Calculated properties

With DFT-HSE06, we obtain for an In-on-Hf substitution next to a Ta-on-Hf substitution in monoclinic hafnia (charge +1, spin 1/2, about C1 symmetry, nucleus: Hf with 7 O at 2.04 to 2.23 Å, 2.23 Å from the atom with the most spin) (remark: the isotropic part lacks core polarization) an A_iso(¹⁷⁷Hf) of -14.7 MHz and a ¹⁷⁷Hf dipolar HFC A_dip (A∥ = A_iso + 2A_dip) of -0.71 MHz.